[LDA on r²SCAN+rVV10 geometries] slab model of the orthorhombic Pca21 HfO2 (001) surface (free-standing, 4 cation layers), polar axis c, bare, faces named by its polarization as cut (remark: not checked against measurements): E_rel of the parent crystal (reference: bulk monoclinic P21/c) = 48.6 meV per cation